α-quartz SiO2, C substituting for O adjacent to C substituting for Si, charge -1, spin 1/2, about C1 symmetry, nucleus: O with 2 Si at 1.60 to 1.63 Å, 2.84 Å from the atom with the most spin | r²SCAN on HSE06 geometries (remark: this charge is never the stable one) | ¹⁷O CQ -5.11 MHz | atomic spin population (Voronoi partitioning) 0.025 electrons
monoclinic HfO2 [P21/c], C substituting for O, charge -1, spin 1/2, on the O site with 4 Hf at a mean 2.20 Å, about C1 symmetry, nucleus: O with 4 Hf at 2.15 to 2.22 Å, 2.69 Å from the atom with the most spin | r²SCAN on HSE06 geometries (remark: this charge is never the stable one) | ¹⁷O CQ -0.71 MHz | atomic spin population (Voronoi partitioning) 0.032 electrons